Simulation summary

a-InGaZnO4 model prepared by cooling at 3 K/ps, Zn atom (bonded to 5 O at 1.94 to 2.32 Å), sample 5, generated by quenching, no defect introduced; r2SCAN with semicore states (remark: such values missed their lab check; a learned potential made the glass); quadrupole coupling C_Q of ⁶⁷Zn -15.4 MHz
amorphous In-Zn oxide (In:Zn = 1:3), Zn atom (bonded to 4 O; 2.24 Å from the defect) at an O vacancy (charge 0; the missing O was bonded to 1 In and 3 Zn; nearest metals Zn at 1.7 Å, In at 1.9 Å, Zn at 1.9 Å, Zn at 2.2 Å and Zn at 3.0 Å); DFT (r2SCAN) (remark: such values missed their lab check; a learned potential made the glass; it may ionize in a larger cell); quadrupole coupling C_Q of ⁶⁷Zn 20.6 MHz; field-gradient asymmetry η 0.76